Formula	Symmetry	Functional	Remark	Result
Sc7ZrV7O28(CO4)	Fmm2	hybrid DFT (HSE06)	-	mean atomic volume 11 Å³/atom
Mg2BeGa4Al2Te12	C2	derived from HSE06, and from the study of doping limits (r2SCAN, against HSE06's band edges)	-	doping-limit window width 0.67 eV
HfW2O6	Pbcn	DFT (r2SCAN)	-	mean atomic volume 11 Å³/atom
Cu3VTe3Se	R3m	DFT (r2SCAN)	the magnetic order is undecided	largest atomic magnetic moment 0.33 μB; magnetization 0.00 T; Fermi-level spin polarization magnitude 51 %; energy advantage of parallel spin alignment over the best alternative arrangement 1 meV per magnetic atom
ScTiO	P4/nmm	DFT (r2SCAN)	-	density 4.51 g/cm3; energy relative to competing phases 29 meV atom⁻¹; cohesive energy Ec 5.97 eV/atom; density of states at the Fermi energy 0.61 per eV per atom
Ca2LaGa3HfSi2O14	C2	hybrid DFT (HSE06)	-	theoretical minimum direct band gap 5.93 eV; density 5.02 g/cm3; energy relative to competing phases 14 meV atom⁻¹
Sr2PtHfO6	P2_1/c	hybrid DFT (HSE06)	-	theoretical bandgap 3.5 eV
Hf2Pd4Pt9	Cmmm	DFT (r2SCAN)	-	theoretical bandgap 0.0 eV
LiTi3O4	P-31m	DFT (r2SCAN)	-	modulus of rigidity (G) 55 GPa; elastic modulus 144 GPa
KSc(CO3)2	R-3	DFT (r2SCAN)	-	E_form -2.3 eV/atom
LiBa3Cu2Se3F3	Pmmn	hybrid DFT (HSE06)	-	E_form -2.4 eV/atom
PdO2	C2/m	r2SCAN+rVV10	-	area-weighted mean surface energy from the Wulff construction 1.09 J m⁻²; relative area of the most exposed facet family in the Wulff construction 35 %; flatness of the Wulff polyhedron 3.13; elongation ratio of the Wulff shape 1.17; particle sphericity from the Wulff construction 0.71; nanoparticle formation energy (size 5 nm) -0.353 eV/atom